HSE predicts that C2Cl4F2 (C2/m) has a theoretical band gap E<sub>g</sub> of 6.4 eV. r²SCAN predicts that tetragonal Cu2ZnGeS4 (P-42m) has a theoretical band gap E<sub>g</sub> of 0.2 eV. Experimentally, Cu2ZnGeS4 (phase not stated) has a band gap of 2.0 eV (direct). HSE predicts that KBeF<sub>3</sub> (Pnma, no. 62) has a theoretical band gap E<sub>g</sub> of 9.3 eV. HSE gives PdCl2 (R-3m) a theoretical band gap E<sub>g</sub> of 2.3 eV. HSE gives Cs<sub>2</sub>ZnSiTe<sub>4</sub> (C2, no. 5) a theoretical band gap E<sub>g</sub> of 2.4 eV. HSE predicts that Pb<sub>2</sub>MgTeO<sub>6</sub> (C2/m, no. 12) has a theoretical band gap E<sub>g</sub> of 4.0 eV. an optimally tuned hybrid with spin-orbit coupling predicts that Rb<sub>2</sub>CdBr<sub>2</sub>F<sub>2</sub> (I4/mmm, no. 139) has a theoretical band gap E<sub>g</sub> of 6.7 eV. GGA-PBE predicts that CsCr<sub>3</sub>Se<sub>3</sub>S<sub>2</sub> (P2<sub>1</sub>/m, no. 11) has a theoretical band gap E<sub>g</sub> of 0.8 eV. DD-RSH-CAM with spin-orbit coupling gives Na<sub>4</sub>HgAs<sub>2</sub> (R-3m, no. 166) a theoretical band gap E<sub>g</sub> of 1.6 eV. HSE predicts that Mg<sub>2</sub>NbN<sub>3</sub> (C2/c, no. 15) has a theoretical band gap E<sub>g</sub> of 1.2 eV. r²SCAN predicts that Lu<sub>2</sub>SnC (P6<sub>3</sub>/mmc, no. 194) has a theoretical band gap E<sub>g</sub> of 0.0 eV. r²SCAN gives Mg<sub>2</sub>MnO<sub>4</sub> (Imma, no. 74) a theoretical band gap E<sub>g</sub> of 2.0 eV. r²SCAN gives Au<sub>2</sub>Ga<sub>3</sub>Sn (Pn-3m, no. 224) a theoretical band gap E<sub>g</sub> of 0.0 eV. HSE predicts that RbBe2AlF8 (P-3) has a theoretical band gap E<sub>g</sub> of 9.6 eV. HSE gives Cs<sub>2</sub>BaPuO<sub>6</sub> (Fm-3m, no. 225) a theoretical band gap E<sub>g</sub> of 2.4 eV. HSE gives KNaBi<sub>2</sub>Ti<sub>4</sub>O<sub>12</sub> (Amm2, no. 38) a theoretical band gap E<sub>g</sub> of 4.1 eV.